Computed values

O_i near the a-HfO$_2$/1L-MoS$_2$ interface (0.1 Å into the monolayer MoS2 from interface 1, bonded to 1 S at charge 0, bonded to 1 H + 1 Hf at charge -2) was studied in HSE06+D3(BJ) (remark: one site in one model; the defect moves or rebonds away from this site; this method missed its lab check; includes rebonding), where its mass-weighted structural difference between the equilibrium geometries in charge states 0 and -2 equals 9.3 amu^½ Å.
Within r²SCAN, W$_{\mathrm{Ti}}$ in antiferrodistortive strontium titanate (total magnetic moment 0 μB for q = +2 and 1 μB for q = +1) (remark: one charge would lose its carrier to a band; depends on the cell's size; may include a distortion of the host itself) is found to have a generalised configuration coordinate offset ΔQ between the +2 and +1 charge states of 2.16 amu^½ Å and a maximum displacement of any atom between the q = +2 and q = +1 geometries of 0.09 Å.
C$_{\mathrm{O}}$ in B1 magnesium oxide (total magnetic moment 0 μB for q = +6 and 1 μB for q = +5) was studied in DD-r2SCAN (remark: it has rearranged away from the named sites; one charge is never the lowest (negative U); an unsure charge correction), where its generalised configuration coordinate offset ΔQ between the +6 and +5 charge states equals 1.96 amu^½ Å and its maximum displacement of any atom between the q = +6 and q = +5 geometries equals 0.22 Å.
Pb$_{\mathrm{Ga}}$ in monoclinic gallium oxide (on Ga bonded to 6 O at 2.00 Å on average, magnetization 1 μB per cell at charge 0 and 0 μB per cell at charge -1) was studied in r²SCAN (remark: one charge is never the lowest (negative U)), where its generalised configuration coordinate offset ΔQ between the 0 and -1 charge states equals 2.14 amu^½ Å and its maximum displacement of any atom between the q = 0 and q = -1 geometries equals 0.18 Å.